With HSE06, we obtain for Te on O's site in α-quartz SiO2 (space group P3221) (net spin 2 μB at charge +2 and 1 μB at charge +1, in a metastable form at charge +2) (remark: one vibration describes it poorly; such values missed their lab check) a Huang Rhys factor (charge +2, from the geometry of charge +1) of 40, an effective phonon energy (charge +2, along the +2/+1 configuration coordinate) of 51 meV, a Huang Rhys factor (charge +1, from the geometry of charge +2) of 46 and an effective phonon energy (charge +1, along the +2/+1 configuration coordinate) of 32 meV.